Calculated properties

MnAuAlO4 (space group P2/c) by r2SCAN+U (remark: with spin-orbit coupling) -> E_hull (compound itself excluded from the hull) 59 meV per atom
Al₈Cu₉Rh (space group No. 164) by r²SCAN -> E_hull (compound itself excluded from the hull) 28 meV per atom, DOS(EF) 0.21 per eV per atom
Ga₃Na₃SiSe₈ (space group No. 125) by r2SCAN+rVV10 -> E_hull (compound itself excluded from the hull) 6 meV per atom
TiDy₁₀Si₉O₃₄ (space group No. 8) by r²SCAN -> E_hull (compound itself excluded from the hull) 36 meV per atom
CuScO3 (space group Pnma) by r²SCAN -> E_hull (compound itself excluded from the hull) 55 meV per atom
AlCuGeSiP₄ (space group No. 7) by r²SCAN -> E_hull (compound itself excluded from the hull) 24 meV per atom, atomisation energy per atom 4.02 eV/atom
TiAlLaSrO₆ (space group No. 100) by r²SCAN -> E_hull (compound itself excluded from the hull) 8 meV per atom
rhodium orthovanadate (space group No. 4) by r2SCAN+U -> E_hull (compound itself excluded from the hull) -22 meV per atom